Formula  Space group  Method  Pressure derivative of the band gap [meV/GPa]  Theoretical V(dE_g/dV) [eV]  Theoretical logarithmic volume derivative of the minimum direct bandgap [eV]  Bulk modulus [GPa]
tetragonal ordered Ba0.8Sr0.2F2  I4/m, no. 87  r²SCAN  65.9  -4.17  -4.43  63.3